Fe7Ge6Zr4 (Im-3m, no. 229) was studied in r2SCAN, where its average net Bader charge per Zr atom equals 1.53 e, its average net Bader charge per Fe atom equals -0.14 e and its average net Bader charge per Ge atom equals -0.85 e.
spinel CdS4Y2 (Fd-3m, no. 227) was studied in r²SCAN+rVV10, where its average net Bader charge per Y atom equals 2.04 e, its average net Bader charge per Cd atom equals 1.01 e and its average net Bader charge per S atom equals -1.27 e.
Within r2SCAN, Mg4NiIn (C2/c) is found to have an average net Bader charge per Mg atom of 1.40 e, an average net Bader charge per Ni atom of -2.95 e and an average net Bader charge per In atom of -2.65 e.
Within r2SCAN, Au2LaSi2 (I4/mmm, no. 139) is found to have an average net Bader charge per La atom of 1.60 e, an average net Bader charge per Au atom of -0.86 e and an average net Bader charge per Si atom of 0.06 e.